DFT results

Q: What does PBEsol ΔSCF on r²SCAN+rVV10 geometries give for a surface Hf atom (bonded to 4 O and 2 F, and to F of the adsorbate; 0.9 Å below the adsorbate-free surface's top heavy atom) beside intact adsorbed MoF6 on (001) facet of monoclinic-phase HfO2, fluorinated to 7.6 bridging F per nm² (coverage 0.95 per nm²) (remark: its lab check passed, but had no case like this; one of several forms of this termination; the surface is metastable, as it has a lower form; partly dissociated, with a bond stretched by over 18%; at best metastable, as a reacted form is lower; less sure for a transition metal in a compound)?
A: The Hf 4f7/2 CLS relative to the substrate component is 0.27 eV.